Simulation summary

Al2In6P5As3 (Cm, #8) by PET-OMat-S (machine-learned potential) => formation enthalpy -0.30 eV per atom
AlMg2B6 (R-3m, #166) by HSE => DOS within ~0.4 eV of EF 0.124 states/eV per atom
Al5In2As4Sb3 (R3m, #160), on the lattice of Ga2Al5As4Sb3 by HSE => calculated energy gap 0.55 eV
CuSi2P3 (Imm2, #44), at 6 GPa by PET-OMAD-S (machine-learned potential) => average κL at 300 K 22.75 W/mK, directionally averaged lattice thermal conductivity at 300 K without isotope scattering 23.07 W/mK
PbCdAg2Te4 (I-42m, #121) by HSE => mean atomic volume 34.9 A^3/atom
HfTiAg4Al2 (P-6m2) by PET-OMat-S (machine-learned potential) => mean atomic volume 18.1 A^3/atom
BiCa4Te2Br (I4/mmm, #139) by r2SCAN+D4 => static k value 13.0
CoFeO3 (R3c) by r²SCAN (remark: doubtful; without LO-TO splitting) => highest-frequency Γ mode without LO–TO splitting 602 cm^-1